Calculated properties

GGA-PBEsol predicts that Al incorporated on the Zn sublattice (Al_Zn) in SrAgZnSi2 in I-4m2 (1/5 substitution) has a ΔE_sub of 0.0 eV.